DFT results

With r2SCAN, we obtain for SrAu2SnS4 (space group C222_1) (elements: metals) a lowest antisite pair formation energy of 1.68 eV. With HSE06, we obtain for TlZnScSe3 (space group P6_3mc) a lowest antisite pair formation energy of 1.54 eV. With HSE06, we obtain for CrNbO4 (space group I41md) (elements: metals) a lowest antisite pair formation energy of 0.16 eV. With r2SCAN, we obtain for Bi4MgO8 (space group P-1) a lowest antisite pair formation energy of 0.86 eV. Calculations on ErRhS3 (space group Pnma) (elements: metals) with r2SCAN yield a lowest antisite pair formation energy of 3.09 eV. Calculations on RbAgZrTeS2 (space group P2_1/m) (elements: metals) with r2SCAN (remark: another defect is cheaper) yield a lowest antisite pair formation energy of 1.79 eV. Calculations on W3TeS5 (space group P-62m) (elements: metals) with r2SCAN+rVV10 yield a lowest antisite pair formation energy of 9.13 eV. Calculations on Tb4Ga13 (space group Cmmm) with r2SCAN yield a lowest antisite pair formation energy of 0.23 eV. With r2SCAN, we obtain for Mn2AlTe4 (space group Fd-3m) (elements: metals) a lowest antisite pair formation energy of 0.19 eV. With r2SCAN, we obtain for Y11Al2Ge8 (space group I4/mmm) a lowest antisite pair formation energy of 0.42 eV. Calculations on KThCuPo3 (space group Cmcm) (elements: metals) with r2SCAN+rVV10 (remark: another defect is cheaper) yield a lowest antisite pair formation energy of 2.02 eV. With r2SCAN, we obtain for YTcSi2 (space group Cmcm) (elements: metals) a lowest antisite pair formation energy of 1.20 eV. With r2SCAN, we obtain for Y2Ni9B (space group P6/mmm) (elements: metals) a lowest antisite pair formation energy of 1.76 eV. With r2SCAN, we obtain for BaSi (barium monosilicide) (space group Cmcm) (remark: another defect is cheaper) a lowest antisite pair formation energy of 4.29 eV. Calculations on Ba2HoGaSe5 (space group Cmc21) (elements: metals) with HSE06 yield a lowest antisite pair formation energy of 1.38 eV. Calculations on Ag3Mg2SbO6 (space group C2/m) (elements: metals) with r2SCANh yield a lowest antisite pair formation energy of 3.10 eV.